crystal	space group	functional	shear modulus [GPa]	tensile modulus [GPa]
Ge$_{4}$Se$_{3}$S	R-3m, No. 166	r²SCAN+rVV10	22	53
Cu$_{24}$PbGe$_{7}$	Imm2, No. 44	r2SCAN	47	126
Y$_{2}$MgNSe$_{2}$F	P2$_{1}$/m, No. 11	r²SCAN+rVV10	45	111
CdSiP2	Pna21	r²SCAN+rVV10	41	107
ScZr5C6	C2/m	r2SCAN	153	371
RhSbS	P2$_{1}$3, No. 198	r²SCAN+rVV10	83	207
AgBeGaTe$_{3}$	Cm, No. 8	r²SCAN+rVV10	23	61
Ca2Hf7O16	R-3	r2SCAN	99	254
ThAu2Al2	P4/nmm	r2SCAN	54	143
La$_{23}$GdCu$_{7}$MnO$_{48}$	Cm, No. 8	r²SCAN+U	53	141
Ti$_{2}$ReBe	P4/mmm, No. 123	r2SCAN	73	192
Os$_{3}$IrAlSi$_{3}$	R-3m, No. 166	r2SCAN	133	348
La$_{2}$Rh	Pnma, No. 62	r2SCAN	15	42
MnFe$_{3}$BTe$_{2}$Cl$_{2}$	P3m1, No. 156	r2SCAN	10	27
TlAlO$_{3}$	Pnma, No. 62	r²SCAN+rVV10	107	273
scheelite-type RbReO$_{4}$	-	r2SCAN	11	27